First-principles data

copper magnesium gallium sulfide (CuMg2GaS4) in I-42m, no. 121
functional: r²SCAN
bulk modulus: 70 GPa